Simulation summary

Cl4Cs2SeZr [Immm]
functional: r2SCAN meta-GGA
electronic permittivity: 2.86
lowest optical vibration: 35 cm⁻¹
highest vibration at Γ, with the longitudinal shift: 317 cm⁻¹
largest principal refractive index: 1.75
largest principal Born charge of Zr: 4.92 e

Ga3NbO14Ra3Si2 [C2]
functional: r2SCAN meta-GGA
electronic permittivity: 3.45
lowest optical vibration at Γ: -47 cm⁻¹
highest vibration at Γ, with the longitudinal shift: 1022 cm⁻¹

As2Rb2Zr [Ibam]
functional: r2SCAN meta-GGA
electronic permittivity: 6.02

C4O4Sr [I4/mcm]
functional: r2SCAN meta-GGA
electronic permittivity: 3.12
lowest optical vibration at Γ: 111 cm⁻¹
highest vibration at Γ, with the longitudinal shift: 1829 cm⁻¹

As2Mo4Se8W [Imm2]
functional: r2SCAN meta-GGA
electronic permittivity: 12.21
lowest optical vibration: 30 cm⁻¹
highest vibration at Γ, with the longitudinal shift: 347 cm⁻¹
mean Born charge of W: -2.38 e
largest principal refractive index: 3.92

K3Be2F7 [P21/c]
functional: r2SCAN meta-GGA
electronic permittivity: 1.80

TlAlO2 [Fd-3m]
functional: r2SCAN meta-GGA
electronic permittivity: 4.87
lowest optical vibration at Γ: -169 cm⁻¹
highest vibration at Γ, with the longitudinal shift: 984 cm⁻¹

cubic perovskite CaCsF3 [Pm-3m]
functional: HSE06 hybrid DFT
electronic permittivity: 2.19
lowest optical vibration: 86 cm⁻¹
top vibration frequency: 435 cm⁻¹

Sb3AsO6 [P1]
functional: r2SCAN meta-GGA
electronic permittivity: 4.44

beta-Li3Sb
functional: HSE06 hybrid DFT
electronic permittivity: 8.91
lowest optical vibration at Γ: 166 cm⁻¹
highest vibration at Γ, with the longitudinal shift: 344 cm⁻¹

Na3TeF [P63/mmc]
functional: r2SCAN meta-GGA
electronic permittivity: 3.81
lowest optical vibration: 74 cm⁻¹
highest vibration at Γ, with the longitudinal shift: 360 cm⁻¹
frequency of Na in step with its own copies: 173 cm⁻¹

K2CaZrO4 [C2/m]
functional: r2SCAN meta-GGA
electronic permittivity: 3.41
lowest optical vibration at Γ: 105 cm⁻¹
highest vibration at Γ, with the longitudinal shift: 611 cm⁻¹
lowest polar vibration: 105 cm⁻¹
static birefringence: 2.76

Ruddlesden-Popper Ba2O4Pb
functional: r2SCAN meta-GGA
electronic permittivity: 4.63
lowest optical vibration at Γ: 72 cm⁻¹
highest vibration at Γ, with the longitudinal shift: 622 cm⁻¹
mean frequency of the polar vibrations: 106 cm⁻¹

CsSrCl3 [Pnma]
functional: r2SCAN meta-GGA
electronic permittivity: 2.52

CsH3 [P4/mmm]
functional: HSE06 hybrid DFT
electronic permittivity: 3.25
lowest optical vibration at Γ: -365 cm⁻¹
highest vibration at Γ, with the longitudinal shift: 3639 cm⁻¹

BeO6V2 [C222]
functional: GGA-PBE
electronic permittivity: 4.57
lowest optical vibration at Γ: 36 cm⁻¹
highest vibration at Γ, with the longitudinal shift: 1042 cm⁻¹
total width of the hyperbolic ranges: 577 cm⁻¹